DFT results

- KF2 [R-3m]: r2SCAN-L calculated bandgap 1.50 eV
- ZnHfN2 [R-3m]: TASK calculated bandgap 2.37 eV
- NaLiCdO2 [C2/m]: r2SCAN+D4 calculated bandgap 1.51 eV
- LaAuInGe2 [I-4m2]: r2SCAN-L calculated bandgap 0.00 eV